AlIn3NP3 (Amm2, no. 38), neutral In vacancy defect (next to 2 N and 2 P), pure-element reservoirs, 32-atom supercell
functional: DFT (PBE)
energy of formation: 4.0 eV